r²SCAN run on I2 P2 Si1 Ti1 [Pm], at 1 GPa finished: DOS within ~0.2 eV of EF = 0.250 states/eV per atom
GGA-PBE run on Cd3 Te4 Zn1 [P4̄3m], -1.2% uniaxial strain along [110] finished: frequency of the lowest Γ-point optical mode (negative values denote imaginary frequencies) = -64.43 cm-1